DFT results

crystal	system	functional	remark	log10[r<sub>uptake</sub>(H-terminated SiGe)/r<sub>uptake</sub>(SiO<sub>2</sub>)] at 150 °C (lower bound)	log10[r<sub>uptake</sub>(H-terminated SiGe)/r<sub>uptake</sub>(SiO<sub>2</sub>)] at 250 °C (lower bound)	log10[r<sub>uptake</sub>(H-terminated SiGe)/r<sub>uptake</sub>(SiO<sub>2</sub>)] at 350 °C (lower bound)	upper limit of log10(uptake rate on H-terminated SiGe / uptake rate on SiO<sub>2</sub>) at 150 °C	upper limit of log10(uptake rate on H-terminated SiGe / uptake rate on SiO<sub>2</sub>) at 250 °C	upper limit of log10(uptake rate on H-terminated SiGe / uptake rate on SiO<sub>2</sub>) at 350 °C
Si0.5Ge0.5(100)-(2×1), with one H on each dimer atom versus amorphous SiO2 with 4.1 OH per nm²	initial uptake of HfCl4 with no inhibitor, precursor gas at 10 Pa	transition-state theory on optB88-vdW//r2SCAN+rVV10 (no better than guessing on published processes)	r2SCAN+rVV10 missed its lab check on sticking probabilities; first steps on ideal surfaces, not a film's selectivity; one patch of a glass that a learned potential made; the limits are for a further step that takes 1 s or no time; the slab has a lower form; this approach missed its lab check on selectivity	-14.0	-11.9	-10.5	-11.0	-9.7	-8.7